amorphous InGaZnO₄, O atom (bonded to 2 In, 1 Ga and 1 Zn; 3.75 Å from the defect) at an O vacancy holding one H (charge +1; as H on metal; the missing O was bonded to 1 In, 1 Ga and 1 Zn; nearest metals In at 1.9 Å, Ga at 2.3 Å, Zn at 2.4 Å, In at 2.8 Å and In at 3.4 Å) by HSE06 on r2SCAN geometries (remark: such values missed their lab check; a learned potential made the glass) → C_Q(¹⁷O) -1.91 MHz